Formula	Space group	Method	Calculated band gap [eV]
Hg<sub>5</sub>S<sub>4</sub>SeTeZn	Pm	DFT (r2SCAN)	0.00